CuAg3Ge2S6 in P1, No. 1 / r²SCAN / formation energy -0.3 eV/atom
Zn3Cd3SnGe5As12 in P1 / MACE-MPA-0 (machine-learned potential) / formation energy -0.1 eV/atom
TiSn2S2Se4 in C2/m / rev-vdW-DF2 / formation energy -0.6 eV/atom
CuAg3Zn2Si2S8 in C2 / PET-MAD-S 1.6+D3(BJ) (machine-learned potential) / formation energy -0.7 eV/atom